Computed values

Calculations on the etch step (*Ge)2(*GeF)SiF + F2(g) → (*Ge)(*GeF)SiF2 + *GeF (F2 breaking the Si-Ge back bond) on F-terminated Si0.5Ge0.5(100)-(2×1) with one F per dimer atom (at the Si that starts bonded to F at 1.59, Ge at 2.38, Ge at 2.38 and Ge at 2.46 Å, whose 2.38 Å bond breaks, 1.22 nm² cell) with r2SCAN+rVV10 (remark: its k-points omit Γ, so the gap may be too wide; one random arrangement of the alloy) yield a calculated thin-slab energy gap before the reaction step, taking surface states into account of 1.41 eV and a calculated electronic band gap of the thin slab model at the end of the step, including surface states, with any evolved gas removed of 1.57 eV.

Calculations on an N vacancy with added H near the interface of Si3N4 on the polar faces of GaN (1.4 Å into the GaN from interface 1, the Ga face, (0001), of GaN against Si3N4) with DFT-HSE06 (remark: one site in one model; a metastable level; the glass itself may hold the carrier; the passivant doesn't stay bonded at the defect; its depth differs with its charge; this method missed its lab check) yield a +4/+3 trap level above the GaN valence band edge of 0.23 eV and a +3/+2 trap level above the GaN valence band edge of 0.00 eV.

Calculations on F⁻-induced Hf–O bond scission in the HfO2 model cluster Hf(OH)3-OHf(OH)3 in water (4 further explicit waters, etchant at 1 mol/L, a path on which the metal first binds the new group) with ωB97M-V/SMD//B3LYP-D4 (remark: this method missed its lab check; includes the metal's uptake of water; the metal may hold too few waters; forms with a further bridge, which can be much lower, were left out) yield a ΔG of the reactant complex vs. separated reactants (25 °C) of -106.0 kJ/mol, a free energy of the Hf–F bond-forming transition state TS1 relative to the isolated reactants at 25 °C of -78.6 kJ/mol, a Gibbs free energy change from the separated reactants to the bond-intact intermediate bearing a new non-water ligand on the metal center at 25 °C of -147.8 kJ/mol, a relative free energy of TS2 at 25 °C (Hf-O cleavage, separated reactants taken as zero) of -90.5 kJ/mol and a ΔGPC relative to isolated reactants (T = 25 °C) of -126.2 kJ/mol.

Calculations on a Ga atom (bonded to 4 O; 3.83 Å from the defect) at an O vacancy holding one H (charge +1; as H on metal; the missing O was bonded to 3 Ga; nearest metals Ga at 1.7 Å, Ga at 1.9 Å, Ga at 2.3 Å, Ga at 3.0 Å and Ga at 3.7 Å) in am-Ga2O3 with HSE06 on r2SCAN geometries (remark: such values missed their lab check; a learned potential made the glass) yield a C_Q(⁷¹Ga) of -15.2 MHz.

With rev-vdW-DF2//r2SCAN+rVV10, we obtain for the removal of one surface atom as RhO2(g) on initially bare Rh(111), after adsorbing 4.0 O per nm² (0.75 nm² cell) (remark: not checked against measurements; an upper bound; its electronic state is in doubt; r2SCAN+rVV10's magnetism here may be an artefact) an E_removal (easiest site found, any ligands from the surface) of 7.11 eV.

With PBE0-D3(BJ)//ωB97X-D3(BJ), we obtain for an intermediate in the gas-phase ligand metathesis SnCl2 + AlI3 → SnClI + AlClI2 (singlet, with both the old and the new bonds) (remark: not checked against measurements) a 298 K enthalpy referenced to the isolated reactants of -128.2 kJ/mol.

With RPBE//rev-vdW-DF2, we obtain for the reaction 1/2 [ScCl3]2(g) + 5/4 SiH3Cl(g) → ScSi(s) + 1/4 SiHCl3(g) + 7/2 HCl(g) (remark: this method missed its lab check, putting depositions too far uphill) an electronic reaction energy ΔEr of 3.88 eV, a reaction free energy ΔG(T = 200 °C, pi = 1 bar for each gas) of 2.78 eV, a reaction free energy ΔG(T = 300 °C, pi = 1 bar for each gas) of 2.56 eV and a reaction free energy ΔG(T = 400 °C, pi = 1 bar for each gas) of 2.34 eV.

Calculations on an N atom (bonded to 2 C and Si, and to Zr of the surface) of intact adsorbed SiH2(NEt2)2 on hydroxylated m-ZrO2(-111) slab with 4.5 bridge-bonded OH per nm² of surface (coverage 0.75 per nm²) with PBEsol ΔSCF on r2SCAN+rVV10 geometries (remark: not checked against measurements; a bond of the surface opens) yield a N 1s CLS vs. N bonded to 2 C and Si in gaseous SiH2[N(C2H5)2]2 of -0.47 eV.

Calculations on the aqueous equilibrium [Cu(NO3)2(H2O)2]⁻ + NO3⁻ ⇌ [Cu(NO3)3]²⁻ + 2 H2O (ligand, in any protonation state: nitrate) with r2SCAN-D4/SMD//B3LYP-D4 with no outer waters (remark: the same calculation in ωB97M-V/SMD missed its lab check; the method's mean absolute error on like measurements is 10.1 log units) yield a log10 of the complex formation constant at 25 °C of 1.0.

With DFT-r2SCAN, we obtain for tetragonal Al3Nb in I4/mmm, tetragonal (D022 structure, in biaxial tension in (110), equal strains in the plane, free along its normal) an energy relative to the unstrained crystal at 12% in-plane biaxial strain of 358.5 meV atom⁻¹.

With HSE06 ΔSCF on r2SCAN+rVV10 geometries, we obtain for an N atom (bonded to H and 2 C, and to Al of the surface) of intact adsorbed HNEtMe on bare α-Al2O3(0001) (coverage 0.73 per nm²) a BE(N 1s) relative to E_vac of the surface prior to adsorption (single-line experimental calibration) of 406.13 eV.

Calculations on an In atom (bonded to 6 O at 2.07 to 2.62 Å) in a-InGaZnO (In:Ga:Zn = 3:2:1) (defect-free, quenched sample 3) with LAK on r2SCAN geometries (remark: such values missed their lab check, which had only other elements; a learned potential made the glass) yield a quadrupole coupling constant C_Q of ¹¹⁵In of 205 MHz.

Calculations on Cr migration by the vacancy mechanism in Ti2AlC in P63/mmc (on Al's site, paired with a vacancy of Al) with RPBE on r2SCAN geometries (remark: not checked against measurements) yield a solute–vacancy binding energy (positive = attractive) of 0.05 eV.

Calculations on the (N_O–N_O) defect complex in hexagonal La2O3 in P-3m1, trigonal (charge +1, spin 1/2, on the O site with 6 La at a mean 2.73 Å and the O site with 4 La at a mean 2.39 Å, about Cs symmetry, nucleus: N with 1 N at 1.36 Å and 6 La at 2.65 to 2.94 Å, part of the defect and with the most spin) with DFT-HSE06 (remark: this charge is never the stable one) yield a principal component of A(¹⁴N) with the smallest absolute value of -6.68 MHz, a ¹⁴N A-tensor eigenvalue of intermediate magnitude of -9.22 MHz, a largest-magnitude principal component of the nitrogen-14 hyperfine interaction of 58.8 MHz and a core contribution to A_iso(¹⁴N) of -22.7 MHz.

Calculations on aqueous-phase scission of the aluminum–nitrogen bond in Al(OH)F(H2O)-NHAl(OH)2(H2O) (a molecular model for AlN) by HF (3 further explicit waters, etchant at 1 mol/L, a path on which the metal first binds the new group) with B3LYP-D4/C-PCM (remark: this method missed its lab check; the metal has fewer neighbors than in many solids, so may react far more easily than its film; the metal may hold too few waters; ωB97M-V's barriers on metals are below measured ones; forms with a further bridge, which can be much lower, were left out) yield a free energy rise between the two structures that determine the ωB97M-V barrier (25 °C) of 53.6 kJ/mol.

With PBE0-D3(BJ)//ωB97X-D3(BJ), we obtain for the gas-phase dissociative electron attachment e⁻ + As(NH2)(OtBu)2 → As(NH2)(OtBu) + OtBu⁻ (remark: not checked against measurements) a 0 K thermochemical threshold energy of 1.44 eV.

With B2GP-PLYP-D3(BJ)//ωB97X-D3(BJ), we obtain for the gas-phase ion-pair formation e⁻ + Te(NEt2)(OH) → Te(OH)⁻ + NEt2⁺ (rearranged) + e⁻ (remark: not checked against measurements) a 0 K thermochemical threshold energy of 5.33 eV.

With rev-vdW-DF2, we obtain for Ru(chd) adsorbed on Ru(10-15) precovered with 13.3 O per nm² (1.35 nm² cell, chd: 1,3-cyclohexadiene) (remark: the layer rearranges into a higher form than its reference, and a lower one may exist; the search may have missed a lower arrangement of the layer) a net Bader charge of the adsorbate of 1.24 e, an adsorbate-induced work function change of -1.31 eV and a wavenumber of the stiffest harmonic adsorbate mode of 3096 cm⁻¹.

Calculations on neodymium-doped HfO2 in the polar Pca2_1 phase, Nd on 6.25% of cation sites with compensating V_O on 1.56% of O sites ((001) film at -2% biaxial strain, one quasi-random Hf30Nd2O63 cell, uniform polarization reversal with oxygen crossing the cation planes, through Pbcm) with r2SCAN+rVV10 (remark: this method missed its lab check; real films switch at far lower fields) yield an Ec (intrinsic, max. path slope, forward) of 18.9 MV/cm and a theoretical intrinsic coercivity from the steepest slope of the polarization-reversal path, backward of 17.6 MV/cm.

Calculations on the reaction TiCl4 → TiCl3* + Cl* (dissociative adsorption) on bare AlN(10-10) (0.93 nm² cell) with r2SCAN+rVV10 (remark: not checked against measurements; other bonds change too) yield an E(product) − E(separated reactants) of -4.11 eV.

Calculations on an In atom (bonded to 5 O; 2.00 Å from the defect) at an O vacancy (charge +2; the missing O was bonded to 3 In; nearest metals In at 2.0 Å, In at 2.0 Å, In at 2.2 Å, In at 3.4 Å and In at 3.4 Å) in a-InZnO (In:Zn = 2:1) with DFT-r2SCAN (remark: not checked against measurements; a learned potential made the glass; without the cell's charged background, about 0.2 eV higher per unit of positive charge; with the core hole its sign may differ) yield an initial-state In 1s core-level binding energy shift relative to the In average in the defect-free film of 0.33 eV and an initial-state contribution to the In 1s binding energy shift, referenced to the same atom with no defect present of 0.21 eV.

Calculations on monoclinic HfO2 (P21/c) alloyed with La and P at 6.25% and 6.25% of the metal sites, respectively (stress-free, one quasi-random Hf28La2P2O64 cell) with DFT-HSE06 (remark: not checked against measurements) yield a shortest pseudocubic lattice parameter of 5.172 Å, a pseudocubic lattice parameter bpc, with apc ≤ bpc ≤ cpc of 5.222 Å and a longest edge of the pseudocubic cell of 5.382 Å.

Calculations on the reaction Cu(Me-amd)* → Cu* + Me-amd* on Al-terminated θ-CuAl2(001) precovered with 15.7 Al per nm² (1.46 nm² cell, Me-amd: N,N'-dimethylacetamidinate) with optB88-vdW//rev-vdW-DF2 (remark: the same calculation in rev-vdW-DF2 missed its lab check on clean surfaces' barriers; the surface itself rearranges; an adsorbed state may be short-lived) yield an activation barrier relative to the adsorbed reactant of 0.40 eV.

With HSE06 ΔSCF on r2SCAN+rVV10 geometries, we obtain for an F atom (in F4S, which has no bond to the surface; bonded to S; F-S 1.75 Å; one of 2 alike) of reacted SF6 (split into F4S (with no bond to the surface) and 2 × F (on Si)) on fluorine-passivated Si(100)-2×1 surface with a single F on every dimer atom (coverage 0.85 per nm²) (remark: its lab check passed, but had no case like this; other products may be lower) a BE(F 1s) relative to E_vac of the surface prior to adsorption (single-line experimental calibration) of 691.03 eV.

With r2SCAN+rVV10, we obtain for a shorted capacitor of polar (Pca21) Hf0.5Zr0.5O2 (001) on Ti-ended TiN(111) and under RuAl(110) (8 cation planes thick, ordered alloy, rock-salt TiN and CsCl-type RuAl strained to fit the film, abrupt single-domain model, polarization counted from cubic fluorite, polarized toward the top interface) (remark: not checked against measurements) an out-of-plane electric field in the film (negative when opposite to the polarization) of 4.7 MV/cm.

With r2SCAN+rVV10//rev-vdW-DF2, we obtain for the reaction cyclo[CH2CH2CH2CHCHCH]* → chd* + H* on Si/Ti-terminated Ti5Si3(0001) (chd: 1,3-cyclohexadiene) (remark: the same calculation in rev-vdW-DF2 missed its lab check; run without spin, with rev-vdW-DF2's change with spin added; the program warned about an electronic state) an activation barrier relative to the adsorbed reactant of 0.66 eV.

Calculations on the reaction N(CH3)3* → CH3N(CH2)CH3* + H* on Al/Ru-terminated RuAl(110) with RPBE//rev-vdW-DF2 yield an activation barrier relative to the adsorbed reactant of 0.77 eV and an ETS relative to the gas-phase reactant of 0.63 eV.

Calculations on Pca2₁ Hf0.5Zr0.5O2 with 12.5% Ta on cation sites and 6.25% N on anion sites (stress-free, one quasi-random Hf14Zr14Ta4O60N4 cell, uniform polarization reversal through the tetragonal structure) with DFT (LDA) (remark: the same calculation in r2SCAN+rVV10 missed its lab check; the tetragonal structure is distorted; real films switch at far lower fields) yield an Ec (intrinsic, max. path slope, forward) of 16.3 MV/cm and a theoretical intrinsic coercivity from the steepest slope of the polarization-reversal path, backward of 16.1 MV/cm.

Calculations on NH2 adsorbed on Al/Co-terminated CoAl(110) precovered with 3.3 I per nm² (0.91 nm² cell) with r2SCAN+rVV10//rev-vdW-DF2 (remark: the same calculation in rev-vdW-DF2 missed its lab check on clean surfaces; the slab's lower magnetic state isn't used) yield a ΔE_form (ref. NH3(g) and H2(g)) of -0.91 eV and a change in E_ads with respect to the pristine surface (positive = less strongly bound) of -0.18 eV.

With r2SCAN+rVV10, we obtain for Ti_4 cluster adsorbed on Ag(111) (unreacted with the surface) (remark: this method missed its lab check) a relative energy of the upright or heaped isomer with respect to the flat-lying isomer of 0.36 eV.

Calculations on gaseous WCp (name: (cyclopentadienyl)tungsten) with binary-encounter-Bethe (BEB) theory on G0W0 levels//ωB97X-D3(BJ) (remark: not checked against measurements; a ground state's spin is unsure; a structure keeps a stray imaginary mode) yield a maximum total EI cross section of 20.0 Å² and an electron energy at the ionization cross section maximum of 63 eV.

Calculations on rupture of the Si-N bond of Si(NHSiH3)(OH)2-NHSiH3 (cluster model of silicon nitride) in aqueous solution by the anion HO2⁻ with its O-O bond kept (3 further explicit waters, etchant at 1 mol/L, associative path) with ωB97M-V/C-PCM//B3LYP-D4 (remark: this method missed its lab check; the change with temperature is unreliable; ωB97M-V's Si-N barriers are far below those from measured etch rates) yield a lg(k/s⁻¹) per bond from Eyring theory at 80 °C and c(etchant) = 1 mol/L of 3.6.